First-principles data

When adsorbed (CH3)2NNH2 on the ruthenium (0001) surface already bearing 1.9 methylcyclopentadienyl groups per square nanometer (cell cross-section 1.59 nm^2) is calculated with rev-vdW-DF2 (remark: this method missed its lab check on clean surfaces), the ΔE_ads (negative for stable adsorption) is -1.28 eV.